Simulation summary

Calculations on the (100) surface of ScFeSi (space group I4/mmm) (7.7 Å film) with HSE yield an electronic DOS in a window of about ±0.2 eV centered on the Fermi energy of 0.319 states/eV per atom, a spin polarization near EF of -25.85 % and a largest on-site spin moment of 2.571 μ_B.
Calculations on La2Zn2AlIn (space group Cm) with r²SCAN yield a mass per unit volume of 6.276 g cm⁻³, an average distance from each atom to its closest neighbor of 2.861 Å, an average distance d_avg from Al to the 4 nearest atoms of 2.774 Å and an average distance d_avg from In to the 4 nearest atoms of 2.854 Å.